First-principles data

V2K4S7 in C2/m was studied in r2SCAN+rVV10 shifted to the HSE06 gap, where its 589 nm refractive index along an indicatrix axis inclined at 26° to a equals 2.72, its refractive index nb at 589 nm equals 3.03 and its principal index of refraction at λ = 589 nm with vibration direction 41° from c equals 4.14. BaSc2Se4O12 in P-1 was studied in r2SCAN shifted to the HSE06 gap, where its refractive index at 589 nm in a direction 21° from the b axis equals 1.78, its principal index of refraction at λ = 589 nm with vibration direction 15° from c equals 1.87 and its 589 nm refractive index along an indicatrix axis inclined at 7° to a equals 1.91. Within r2SCAN+rVV10 shifted to the HSE06 gap, TaAgRb2S4 in Fddd is found to have an a-axis refractive index at 589 nm of 2.28, a refractive index nb at 589 nm of 2.18 and a refractive index nc at 589 nm of 2.15. PtBa2H6 in Cmce was studied in r2SCAN shifted to the HSE06 gap, where its a-axis refractive index at 589 nm equals 2.23, its refractive index nb at 589 nm equals 2.76 and its refractive index nc at 589 nm equals 2.76. Within r2SCAN shifted to the HSE06 gap, In2K4Si8O21 in P21/c is found to have a 589 nm refractive index along an indicatrix axis inclined at 16° to a of 1.56, a refractive index nb at 589 nm of 1.57 and a principal index of refraction at λ = 589 nm with vibration direction 54° from c of 1.58. NpPbNa2Cl8 in P2/m was studied in r2SCAN+rVV10 shifted to the HSE06 gap, where its 589 nm refractive index along an indicatrix axis inclined at 33° to a equals 1.81, its principal index of refraction at λ = 589 nm with vibration direction 35° from c equals 1.92 and its refractive index nb at 589 nm equals 1.95. Within r2SCAN+U shifted to the HSE06 gap, VTiO4 in Cmmm is found to have an a-axis refractive index at 589 nm of 2.63, a refractive index nb at 589 nm of 2.60 and a refractive index nc at 589 nm of 2.71. NbTaO5 in Cc was studied in r2SCAN shifted to the HSE06 gap, where its refractive index nc at 589 nm equals 2.14, its refractive index nb at 589 nm equals 2.24 and its index of refraction for 589 nm light polarized perpendicular to the bc-plane equals 2.35. Within r2SCAN+rVV10 shifted to the HSE06 gap, HfCu2BaSe4 in I222 is found to have an a-axis refractive index at 589 nm of 2.82, a refractive index nb at 589 nm of 2.89 and a refractive index nc at 589 nm of 2.96. Li2CaNpBr8 in P-1 was studied in r2SCAN+rVV10 shifted to the HSE06 gap, where its refractive index at 589 nm in a direction 47° from the b axis equals 1.84, its principal index of refraction at λ = 589 nm with vibration direction 26° from c equals 1.89 and its 589 nm refractive index along an indicatrix axis inclined at 36° to a equals 1.92. Sr9Cu2Zn4O14 in C2/m was studied in r2SCAN shifted to the HSE06 gap, where its principal index of refraction at λ = 589 nm with vibration direction 43° from c equals 1.92, its 589 nm refractive index along an indicatrix axis inclined at 34° to a equals 1.93 and its refractive index nb at 589 nm equals 1.97. VMn5Cl12 in C2/m was studied in r2SCAN+U+rVV10 shifted to the HSE06 gap, where its refractive index at 589 nm normal to the ab plane equals 1.82, its refractive index nb at 589 nm equals 1.88 and its a-axis refractive index at 589 nm equals 1.88. CoNaHP2O7 in P1 was studied in r2SCAN+U shifted to the HSE06 gap, where its 589 nm refractive index along an indicatrix axis inclined at 46° to a equals 1.62, its principal index of refraction at λ = 589 nm with vibration direction 21° from c equals 1.63 and its 589 nm refractive index along an indicatrix axis inclined at 47° to a equals 1.67. Fr4RhO4 in C2/m was studied in r2SCAN+rVV10 shifted to the HSE06 gap, where its 589 nm refractive index along an indicatrix axis inclined at 34° to a equals 1.96, its refractive index nb at 589 nm equals 2.34 and its principal index of refraction at λ = 589 nm with vibration direction 53° from c equals 2.36. MnB2O4 in P21/c was studied in r2SCAN+U shifted to the HSE06 gap, where its 589 nm refractive index along an indicatrix axis inclined at 31° to a equals 1.76, its refractive index nb at 589 nm equals 1.77 and its principal index of refraction at λ = 589 nm with vibration direction 35° from c equals 1.79. CuNd3SiS7 in P63 was studied in r2SCAN shifted to the HSE06 gap, where its refractive index at 589 nm (E ⊥ c) equals 2.74 and its refractive index nc at 589 nm equals 2.62.